Calculated properties

| Formula | Symmetry | Case | Method | Work function [eV] |
|---|---|---|---|---|
| cubic Ag2InMg | Fm-3m, #225 | (111) surface plane, top layer half a plane of Ag, then Mg | r2SCAN | 3.9 |